## NiSi2(111) surface [Fm-3m], 9.3 Å film
LDA (VWN) results
density of states within about 0.2 eV of the Fermi level: 0.348 states/eV per atom

## Mg4Ge4SN7 [P1], far pair
r2SCAN results
remark: doubtful: the cell isn't fully relaxed
interaction energy of the pair (negative for attraction): -0.522 eV

## ZnAu3(111) surface [Pm-3m], 9.3 Å film
PBEsol results
calculated band gap: 0.00 eV

## InSbSe3 [R3m]
PET-OMAD-S+D3(BJ) (machine-learned potential) results
lowest optical phonon at the zone centre (negative if imaginary): 55.64 cm⁻¹

## SnC(11-20) surface [P3m1], 7.2 Å film
LDA results
remark: doubtful: it includes the strain energy of another functional's geometry
surface energy: 1.14 J/m²

## CsTlClI [P4mm]
PBEsol results
remark: doubtful: it includes the strain energy of another functional's geometry
formation energy: -1.49 eV per atom

## Mo5Ta(010) surface [Cmmm], 13.5 Å film
PW91 results
work function: 4.21 eV

## Nb2C [P-3m1], point defect N_C, under -1% of biaxial strain in the (0001) plane, 25% N
PBEsol results
lattice constant a: 3.079 Å
lattice constant c: 4.946 Å
mean distance from the doped site to its 6 nearest neighbours: 2.163 Å
change in volume per atom: -0.626 %